amorphous SiO2 with an OH coverage of 4.1 nm⁻², etch step (*O)SiF3 + HF(g) + NH3(g) → *OH + NH3(g) + SiF4(g) (HF breaking the last Si-O back bond, with NH3 as the proton's relay; once the site has reacted with 1 HF), initial bond lengths at one Si site: Si–F 1.56, 1.57, 1.57 Å, Si–O 1.59 Å, cell area 1.45 nm² / HSE06-D3(BJ)//r2SCAN+rVV10 (remark: not checked against measurements; one patch of a glass that a learned potential made; one site of one small amorphous model; the product is barely a minimum; the surface is metastable, as it has a lower form) / reaction energy from the separated reactants to the adsorbed products, before desorption -1.01 eV
CuAu-I ordered In0.5Ga0.5As in P-4m2, C_{As}-Te_{As} pair, chemically ordered alloy, most stable configuration at every charge state / DD-r2SCAN (remark: not checked against measurements) / lowest principal elastic dipole moment at charge 0 (positive sign: defect expands the lattice) -7.1 eV / intermediate principal elastic dipole component, charge 0 (sign convention: positive = expansive) -6.5 eV / elastic dipole tensor, max. principal value (q = 0, > 0 for expansion) -5.6 eV
α-aluminum(III) oxide, Ca_{Al}-Ge_{Al} pair, Q = +2, S = 1, ~C1 / DD-PBE0 on HSE06 geometries / combined contribution of all aluminum atoms to the net spin magnetisation -0.04 electrons / combined contribution of all calcium atoms to the net spin magnetisation 0.03 electrons / combined contribution of all germanium atoms to the net spin magnetisation 0.00 electrons / combined contribution of all oxygen atoms to the net spin magnetisation 2.01 electrons
gaseous Si(SH)3, name: tris(sulfanyl)silicon / binary-encounter-Bethe (BEB) theory on G0W0 levels//ωB97X-D3(BJ) (remark: not checked against measurements) / electron energy E_max at peak ionization cross section 58 eV